When a surface Ru atom (bonded to 9 Ru, and to O of the adsorbate; 0.1 Å above the adsorbate-free surface's top heavy atom) beside intact adsorbed SiMe3(OMe) on bare Ru(0001) surface (θ = 0.99 nm⁻²) is calculated with r2SCAN on r2SCAN+rVV10 geometries, the ground-state q_Bader(Ru) is 0.09 e and the Bader atomic charge q(Ru) in the core-hole final state, hole charge counted is -0.18 e. When a surface Ru atom (bonded to H, 6 Al and 4 Ru, and to C and Pt of the adsorbate; 0.2 Å above the adsorbate-free surface's top heavy atom) beside intact adsorbed Pt(MeCp)Me3 on clean RuAl(110) surface (θ = 1.00 nm⁻²) is calculated with r2SCAN on r2SCAN+rVV10 geometries (remark: partly dissociated, with a bond stretched by over 18%; at best metastable, as a reacted form is lower), the ground-state q_Bader(Ru) is -1.35 e and the Bader atomic charge q(Ru) in the core-hole final state, hole charge counted is -1.26 e.